{"compound": "3C-SiC", "space_group": "F4̄3m", "system": "Alᵢ center", "method": "DFT-HSE06", "nearest-neighbour Al–C distance, charge state +3 [angstrom]": 1.89, "nearest-neighbour Al–C distance, charge state +2 [angstrom]": 1.89, "nearest-neighbour Al–C distance, charge state +1 [angstrom]": 1.89}